compound; symmetry; system; functional; remark; result
La2NiRhGe6; Amm2; -; MACE-MPA-0 (machine-learned potential); -; bulk elastic modulus 97 GPa
tetragonal Al2MgTe4; P-42m; -; LDA; doubtful; hole effective mass (harmonic mean over directions) 0.662 m_0
cubic FeCrW2; Fm-3m; on the lattice of Ta2CrFe; PBEsol; -; net magnetization 0.44 μB/atom
monoclinic In4ScLuS8; C2/m; -; HSE06; -; "electronic DOS in a window of about ±0.4 eV centered on the Fermi energy 0.330 states/eV per atom; E_mix (ref. ScIn2S4 and LuIn2S4, both Imma) 3.185 meV per atom"